DFT results

α-quartz silica, K$_{i}$-Ge$_{Si}$ complex, charge 0, spin 1/2, about C1 symmetry, nucleus: Ge with 4 O at 1.83 to 1.90 Å, part of the defect and with the most spin
functional: DD-PBE0 on HSE06 geometries
remark: this charge is never the stable one; the isotropic part lacks core polarization
a$_{iso}$(⁷³Ge): -833 MHz
⁷³Ge axial hyperfine parameter b (defined by A∥ = a + 2b): -14.7 MHz